Calculated properties

| crystal | system | method | remark | net Mo growth per cycle (400 °C) [atoms/nm²] |
|---|---|---|---|---|
| thermal (plasma-free) ALD of Mo on Mo(110), MoI4 + SiH4 chemistry | doses: 10 Pa for 2 s then 100 Pa for 10 s, with 5 s purges | a mean-field microkinetic model on optB88-vdW//rev-vdW-DF2 (worse than guessing on published processes) | this model missed its lab check; unlimited, CVD-like growth from an endless supply of gas | 75 |